Simulation summary

| compound | symmetry | system | functional | defect formation energy at mid-gap [eV] |
|---|---|---|---|---|
| monoclinic RhSbP | P2$_{1}$/c | vacant phosphorus site, in the growth that favours it most | r2SCAN with HSE06 band edges | 1.80 |